Computed values

At the WC level, neutral antisite B on the As sublattice (BAs) in AlB₂PAs₂ in Imm2 (30-atom simulation cell, with respect to the elemental phases) (remark: doubtful: it includes the strain energy of another functional's geometry) shows a defect formation energy of 2.55 eV. According to PBEsol, the (010) surface of Co₇Ga₃ in C2/m (slab thickness = 6.0 Å) has a magnetic moment of 0.87 μ_B/atom. According to MVS, the (110) surface of ScRhCoIn in F4̄3m (slab thickness = 8.8 Å) has a density of states within about 0.2 eV of the Fermi energy of 0.676 states/eV per atom. At the PBEsol+DMFT level, S substituting for O (5-fold site) in Sr2CrNbO6 in C2/m (1 in 18) (remark: not the ground state) shows a largest persistent d-electron local moment in the paramagnet of 2.905 μB and a max. d-shell μ_inst of 3.056 μB. According to PBEsol, Mn2Fe2Co in Cm has a density of states within about 0.4 eV of the Fermi energy of 1.496 states/eV per atom, a spin polarization ratio near the Fermi energy of 3.03 % and a maximum site-projected spin moment of 1.662 μB. At the r2SCAN+D3(BJ) level, a neutral Ga vacancy (site 3 of 8) in Ga8TeSe6S in P3m1 (48-atom cell) shows an average outward breathing displacement of the defect's nearest neighbours of -0.340 Å and a maximum displacement of a host atom from its unrelaxed position of 1.478 Å. According to PBEsol, Ir₂NiO₆ in P4₂/mnm (remark: without LO-TO splitting) has a top zone-centre optical mode of 765 cm^-1. At the PBEsol level, Ta₄CoIr₃Ge₄ in R3m shows an E_form of -0.26 eV atom⁻¹.